DFT results

C10H13BrO4S (P-1) | r²SCAN+rVV10 | electron DOS effective mass 6.5 m_e | effective density of states in the conduction band at 300 K 4.1e+20 cm⁻³ | energy of the next conduction band above the lowest one 0.01 eV | effective mass (holes) 8.7 m_e | mdh* 7.1 m_e | effective density of states in the valence band at 300 K 4.8e+20 cm⁻³